Crystal & Case & Functional & Remark & Result \\
\hline
a-HfO2 slab with 6.7 surface OH per nm² & tetrakis(dimethylamido)hafnium adsorbed on a full inhibitor layer of imidazole (bound by imidazole + OH* → C3H3N2* + H2O; 3.3 per nm²), 1.19 nm² periodic slab model & rev-vdW-DF2//r2SCAN+rVV10 & not checked against measurements; one patch of a glass that a learned potential made & adsorption energy for molecular (undissociated) adsorption, negative if favourable -1.19 eV \\
bare Cu(111) surface & reaction [C4H7O2]* + HfCl4 → Cl* + [C4H7O2]HfCl3* at a full inhibitor layer of butanoic acid (bound by nPrCOOH → C4H7O2* + ½ H2; 6.1 per nm²), 1.48 nm² periodic slab model & rev-vdW-DF2//r2SCAN+rVV10 & not checked against measurements; the top may be a constrained point on the way into the layer & apparent activation energy relative to the separated reactants 1.56 eV \\
bare W(110) surface & reaction Hf(MeCp)2Me2 → Hf(MeCp)Me2* + MeCp* (Hf(MeCp)2Me2 = dimethylbis(methylcyclopentadienyl)hafnium) at a full inhibitor layer of acetic acid (bound by AcOH → C2H3O2* + ½ H2; 7.4 per nm²), 1.48 nm² periodic slab model & optB88-vdW//r2SCAN+rVV10 & not checked against measurements; a surface atom is drawn up, over an unknown barrier; from a constrained structure, not a true saddle; the inhibitors move aside, over an unknown barrier & apparent activation energy relative to the separated reactants 8.87 eV \\
Ru(0001)-(2×2)-O (0.25 ML, hcp sites) & reaction [C2H6N]* + Ru(EtCp)2 → EtCp* + [C2H6N]Ru(EtCp) (Ru(EtCp)2 = bis(ethylcyclopentadienyl)ruthenium) at a full inhibitor layer of (dimethylamino)trimethylsilane (bound by SiMe3(NMe2) → SiC3H9* + C2H6N*; 1.1 per nm²), cell footprint 1.76 nm², gas pressure set to 10 Pa & transition-state theory on optB88-vdW//r2SCAN+rVV10 & not checked against measurements; a lower path may exist; a structure isn't fully relaxed; from a constrained structure, not a true saddle; with estimated vibrations & lg(k/s⁻¹) for the reaction starting from the adsorbed state, 250 °C -17.2 \\
TiN(111), with a full layer of O in the places of the next N, and H on one O in three, carrying the product of Ru(chd)(CO)3 → Ru(chd)(CO)2* + CO & reaction Ru(chd)(CO)2* + H2 → RuH(chd)(CO)2* + H* (with that H on an atom that held the fragment), 0.93 nm² periodic slab model & r2SCAN+rVV10 & not checked against measurements & reaction barrier from the adsorbed state 0.57 eV; apparent activation energy relative to the separated reactants 0.46 eV; largest on-path barrier, referenced to a local minimum along the path 0.67 eV \\
SiOCH model surface of methylated a-SiO2 (2.8 Si-CH3/nm², 1.4 OH/nm²) & bis(N,N'-diisopropylacetamidinato)cobalt adsorbed, 1.45 nm² periodic slab model & r2SCAN+rVV10 & one patch of a glass that a learned potential made; the slab may have a lower form & shortest N–H distance between the molecule and the surface (N in the molecule, H in the surface) 1.75 Å; net QTAIM (Bader) charge of the adsorbed species 0.07 e \\